We ran DFT (PBEsol) on a GaAlS3(010) slab in Cc, #9 (film thickness 12.8 Å) and found that its specific surface energy is 0.51 J m-2. When a CoPdAs(010) slab in Pnma, #62 (film thickness 5.5 Å) is calculated with DFT (PBEsol) (remark: doubtful: it includes the strain energy of another functional's geometry), the specific surface energy is 1.64 J m-2. When an ordered Ta0.5Nb0.5C(010) slab in R-3m, #166 (film thickness 9.4 Å) is calculated with DFT (PBEsol), the specific surface energy is 3.48 J m-2. We ran DFT (PBEsol) on an ordered Sn0.5Ge0.5O2(100) slab in P-421m, #113 (film thickness 9.2 Å) and found that its specific surface energy is 1.14 J m-2. When the (001) surface of TiO2 in Pnma (4.5 Å film) is calculated with WC (remark: doubtful: it includes the strain energy of another functional's geometry), the specific surface energy is 0.82 J m-2. As measured, TiO2 (rutile, P42/mnm) has a mean surface energy of 2.2 J/m² (surface enthalpy). We ran DFT (PBEsol) on a MnAu2Al(110) slab in Fm-3m, #225 (film thickness 6.7 Å) and found that its specific surface energy is 1.22 J m-2. We ran SevenNet-0 (machine-learned potential) on a Hf2Si(101) slab in I4/mcm, #140 (film thickness 14.0 Å) and found that its specific surface energy is 2.07 J m-2. When a TaAl(10-10) slab in R-3m, #166 (film thickness 4.2 Å) is calculated with DFT (PBE), the specific surface energy is 1.84 J m-2. When the (0001) surface of alpha-quartz SiO2 in P3221 (9.1 Å film) is calculated with PBE+D3 (remark: doubtful: it includes the strain energy of another functional's geometry), the specific surface energy is 2.37 J m-2. When SiO2 (quartz, P3121) is measured, the mean surface energy is 0.78 J/m² (powder). We ran PET-OMat-S (machine-learned potential) on a rocksalt NaCl(110) slab (film thickness 4.0 Å) and found that its specific surface energy is 0.27 J m-2. Experiment gives NaCl (Fm-3m) a surface energy of 0.3 J/m² (in air, splitting). We ran MEAM (force field) on a CoFe(010) slab in P21/m, #11 (film thickness 5.9 Å) and found that its specific surface energy is 2.28 J m-2. When a NiAs-type CrSb(10-10) slab (film thickness 3.5 Å) is calculated with r2SCAN meta-GGA (remark: doubtful: it includes the strain energy of another functional's geometry), the specific surface energy is 0.94 J m-2.